## O9Ru2Sr4 in P321, #150
r2SCAN results
nearest neighbours (Ru–O): 1.85 Å
nearest neighbours (Sr–O): 2.45 Å

## LaO16V4Y3 in C222, #21
r2SCAN results
largest longitudinal e: 0.00 C/m²
largest longitudinal d: 0.1 pC/N
largest shear d: 0.5 pC/N
size of hydrostatic d: 0.0 pC/N
largest longitudinal g: 1.1 mV m/N
largest thickness coupling k2: 0.0 %

## Ag2CdGeS4 in Pna21, #33
r2SCAN results
rms displacement along one axis (Cd, 0 K): 4.9 pm
rms displacement along one axis (Cd, 300 K): 14.8 pm

## cubic rubidium cadmium trifluoride in Pm-3m, #221
r2SCAN results
electronic permittivity: 2.30
ionic permittivity: 9.60
refractive index: 1.52
birefringence: 0.000
reflectance below the gap: 0.042
electronic polarisability: 6.22 Å³ per formula unit

## Ag2S3SeSnSr in P1, #1
r2SCAN and r2SCAN+rVV10 results
electronic permittivity: 6.71
ionic permittivity: 7.31
refractive index: 2.59
birefringence: 0.320
reflectance below the gap: 0.196
electronic polarisability: 30.3 Å³ per formula unit

## platinum digermanide (PtGe2) in Pnnm, #58, at 600 K
r2SCAN results
remark: metallic, and in good metals electrons carry most of the heat; by r2SCAN, their part is 27 W/(m K) at 300 K; the lattice part leaves out scattering by electrons, so may be too high
lattice thermal conductivity: 3.3 W/(m K)
isotopically pure lattice thermal conductivity: 3.3 W/(m K)
lattice thermal conductivity in 100 nm grains: 2.3 W/(m K)
lattice thermal diffusivity: 1.4 mm²/s
isochoric heat capacity: 2.31 MJ/(m³ K)
heat capacity weighted anharmonic linewidth percent of frequency: 4.3

## Al2Ca5N8Si2 in Pbcn, #60, at 600 K
r2SCAN results
frequency below which heat is carried (50%): 73 cm-1
frequency below which heat is carried (90%): 378 cm-1

## Co2LiO4 in P2/m, #10
r2SCAN+U results
rms displacement along one axis at 0 K (Li): 0.099 Å
rms displacement along one axis at 0 K (Co): 0.033 Å
rms displacement along one axis at 0 K (O): 0.050 Å

## In3Te4 in R-3m, #166
PBEsol+SOC results
resistivity at 300 K: 54.0 μΩ cm

## N3Sr2V in Cmce, #64, hole carriers
r2SCAN+SOC results
Seebeck coefficient at 600 K (doping 1e+18 per cm³): 685 μV/K
Seebeck coefficient at 600 K (doping 1e+19 per cm³): 487 μV/K
Seebeck coefficient at 600 K (doping 1e+20 per cm³): 290 μV/K
Seebeck coefficient at 600 K (doping 1e+21 per cm³): 110 μV/K

## La3Sn7 in Cmmm, #65
PBEsol+SOC results
resistivity at 300 K: 55.0 μΩ cm

## CdO2Zn in Pna21, #33
HSE06+SOC results
undoped Seebeck coefficient (a, 900 K): -685 μV/K
undoped Seebeck coefficient (b, 900 K): -695 μV/K
undoped Seebeck coefficient (c, 900 K): -732 μV/K